Simulation summary

formula & system & method & remark & result \\
\hline
α-cristobalite SiO$_{2}$(101) surface with 4.9 single silanol groups/nm² & reaction O-H* + BCl3 + H2O → O-BCl2* + HCl + H2O (first ligand exchange), A$_{cell}$ = 1.63 nm² & transition-state theory on HSE06-D3(BJ)//r2SCAN+rVV10 with a CCSD(T) cluster correction & r2SCAN+rVV10 missed its lab check on barriers; the products lie above the transition state & log₁₀(k / s⁻¹), barrier crossed from an intermediate, 100 °C 7.7; log₁₀(k / s⁻¹), barrier crossed from an intermediate, 200 °C 9.1; log₁₀(k / s⁻¹), barrier crossed from an intermediate, 300 °C 9.9; log₁₀(k / s⁻¹), barrier crossed from an intermediate, 400 °C 10.6 \\
(0001) face of β-Si$_{3}$N$_{4}$ bearing 6.0 NH$_{2}$ and 6.0 NH per 100 Å² & reaction N-H* + AlMeCl2 → N-AlCl2* + CH4 (first ligand exchange), A$_{cell}$ = 1.50 nm² & transition-state theory on HSE06-D3(BJ)//r2SCAN+rVV10 with a CCSD(T) cluster correction & r2SCAN+rVV10 missed its lab check on barriers & log_10 k(100 °C) for barrier crossing by the adsorbed reactant (k in s⁻¹) -9.4; log_10 k(200 °C) for barrier crossing by the adsorbed reactant (k in s⁻¹) -4.6; log_10 k(300 °C) for barrier crossing by the adsorbed reactant (k in s⁻¹) -1.4; log_10 k(400 °C) for barrier crossing by the adsorbed reactant (k in s⁻¹) 0.8 \\